Task: estimate the r2SCAN meta-GGA result for cubic Sc4CoGa12 [Im-3m].
Answer: bulk modulus 96 GPa